Computed values

We ran r²SCAN on V2CS [R-3m] and found that its formation energy per atom is -0.82 eV/atom.

We ran r²SCAN on ordered AlAs0.5Sb0.5 [Pm] and found that its formation energy per atom is -0.40 eV/atom.

When K2FrF3 [P-3m1] is calculated with HSE06, the formation energy per atom is -2.70 eV/atom.

We ran PBEsol on W2B2C [Imm2] and found that its formation energy per atom is 0.21 eV/atom.

We ran SevenNet-l3i5 (machine-learned potential) on a 2D sheet of TaSe2 [R-3m] (1-layer) (remark: doubtful: it includes the strain energy of another functional's geometry) and found that its formation energy per atom is -0.78 eV/atom.

We ran LDA on Al2B3P4As [R3m] (remark: doubtful: it includes the strain energy of another functional's geometry) and found that its formation energy per atom is -0.20 eV/atom.

We ran r2SCAN+SOC on PdLaGeN [P4/nmm] and found that its formation energy per atom is -1.03 eV/atom.

When Nb3Mo13 [Pm-3m] is calculated with MACE-MPA-0 (machine-learned potential), the formation energy per atom is -0.06 eV/atom.

When RhInBr6 [C2] is calculated with optB86b-vdW (remark: doubtful: it includes the strain energy of another functional's geometry), the formation energy per atom is -0.92 eV/atom.

When PtRb4As2 [R-3m] is calculated with MS-B86bl (remark: doubtful: it includes the strain energy of another functional's geometry), the formation energy per atom is -0.34 eV/atom.

We ran rev-vdW-DF2 on AlCu2Pt [I-4m2] (remark: doubtful: it includes the strain energy of another functional's geometry) and found that its formation energy per atom is -0.48 eV/atom.

We ran r²SCAN on PdSr3P4 [Immm] and found that its formation energy per atom is -1.08 eV/atom.

When LiK2Sb [Cmcm] is calculated with PET-MAD-S 1.6 (machine-learned potential), the formation energy per atom is -0.61 eV/atom.

When GaAl3Cu8Nb4 [I4/mmm] is calculated with PBEsol, the formation energy per atom is -0.11 eV/atom.

When IrTiSr [P4/nmm] is calculated with PET-OMAD-S (machine-learned potential), the formation energy per atom is -0.48 eV/atom.

We ran HSE06 on Ta5WAu2 [P-4m2] (remark: doubtful: it includes the strain energy of another functional's geometry) and found that its formation energy per atom is 0.04 eV/atom.

When GaAlAg4B2S8 [C2] is calculated with HSE06, the formation energy per atom is -0.54 eV/atom.

When Ni3CoZr2Ge3 [Amm2] is calculated with PET-OMat-S (machine-learned potential), the formation energy per atom is -0.57 eV/atom.

When Zr2Ti5HfO2 [I4/mmm] is calculated with AM05 (remark: doubtful: it includes the strain energy of another functional's geometry), the formation energy per atom is -1.10 eV/atom.

When Bi4Ge3O12 [I-43d] is calculated with rev-vdW-DF2 (remark: doubtful: it includes the strain energy of another functional's geometry), the formation energy per atom is -1.59 eV/atom.

When Ag2CaLi2P2 [R-3m] is calculated with AM05 (remark: doubtful: it includes the strain energy of another functional's geometry), the formation energy per atom is -0.62 eV/atom.

We ran r2SCAN+D3(BJ)-ATM on SnCdAg2S2Se2 [Fmm2] and found that its formation energy per atom is -0.44 eV/atom.

When Ni4Rh [I4/mmm] is calculated with optPBE-vdW (remark: doubtful: it includes the strain energy of another functional's geometry), the formation energy per atom is 0.06 eV/atom.

When Ni6TiGe6 [P6/mmm] is calculated with LDA (remark: doubtful: it includes the strain energy of another functional's geometry), the formation energy per atom is -0.34 eV/atom.